{"formula": "CdI2-type cobaltous bromide", "case": "freestanding sheet, 1-layer slab", "xc": "HSE12", "conduction band minimum below the vacuum level [eV]": 3.49}
{"formula": "SnTe3", "sg": "P4/nmm", "xc": "MS-PBEl", "density of states within about 0.2 eV of the Fermi energy [states/eV per atom]": 0.433}
{"formula": "AuMgSr", "sg": "Pnma", "xc": "PET-OMat-S (machine-learned potential)", "formation energy per atom [eV/atom]": -0.63}
{"formula": "BaCa4Zn", "sg": "P4/mmm", "xc": "OFR2", "remark": "doubtful: it includes the strain energy of another functional's geometry", "formation energy per atom [eV/atom]": -0.03}
{"formula": "InAl4As3Sb2", "sg": "Imm2", "case": "(010) surface, 6.3 Å film", "xc": "HSE12s", "theoretical direct gap Eg,dir [eV]": 0.815}
{"formula": "Co4Fe", "sg": "I4/m", "xc": "DFT-LDA", "density of states within about 0.2 eV of the Fermi energy [states/eV per atom]": 1.346, "spin polarization near the Fermi level [%]": -78.00, "largest atomic spin magnetic moment [μ_B]": 2.628}
{"formula": "CuInSe3Sr", "sg": "P2_1/m", "case": "neutral Vac_Cu, 24-atom supercell", "xc": "GGA-PBEsol", "theoretical maximum bandgap in the neighbourhood of the Fermi energy [eV]": 0.466, "theoretical energy separation between the highest filled and lowest empty states [eV]": 0.000}
{"formula": "SeTe2", "sg": "R3m", "case": "Bi_Se, 1 in every 16 substituted", "xc": "r²SCAN+D3(BJ)", "substitutional energy [eV]": 0.71}
{"formula": "AgLi4Lu", "sg": "P6/mmm", "xc": "AM05", "remark": "doubtful: it includes the strain energy of another functional's geometry", "formation energy per atom [eV/atom]": 0.05}
{"formula": "(1 0 0) BeSe4Zn3 surface", "sg": "I-42m", "case": "5.5 Å thick film", "xc": "WC", "conduction band minimum below the vacuum level [eV]": 4.82}
{"formula": "ordered Ga0.75Al0.25P0.75As0.25", "sg": "Pmm2", "case": "Pb_Al, 1 in every 4 substituted", "xc": "HSE", "theoretical maximum bandgap in the neighbourhood of the Fermi energy [eV]": 1.020, "theoretical energy separation between the highest filled and lowest empty states [eV]": 0.000}
{"formula": "CdHg3S6Zn2", "sg": "P3m1", "xc": "DD-PBE0", "theoretical maximum bandgap in the neighbourhood of the Fermi energy [eV]": 1.150, "theoretical energy separation between the highest filled and lowest empty states [eV]": 1.150}
{"formula": "(1 0 0) Co5Nb surface", "sg": "Cmmm", "case": "5.3 Å thick film", "xc": "GGA-PBEsol", "vacuum work function [eV]": 4.62}
{"formula": "Co3MoRh3Ta", "sg": "P-6m2", "case": "neutral Rh_Co, 24-atom supercell", "xc": "r²SCAN", "remark": "doubtful", "net μ_spin per cell [μ_B]": 8.641}
{"formula": "MnPd14Au", "sg": "P4/mmm", "case": "Ni substituting for Pd (site 3 of 5), 1 in 28", "xc": "HSE", "remark": "doubtful: the cell isn't fully relaxed", "density of states within about 0.4 eV of the Fermi energy [states/eV per atom]": 0.515, "spin polarization near the Fermi level [%]": -56.61, "net μ_spin per cell [μ_B]": 19.55, "largest atomic spin magnetic moment [μ_B]": 4.488}
{"formula": "CGeHf3N", "sg": "P-3m1", "case": "As_Ge, 1 in every 6 substituted", "xc": "r²SCAN", "density of states within about 0.4 eV of the Fermi energy [states/eV per atom]": 0.329}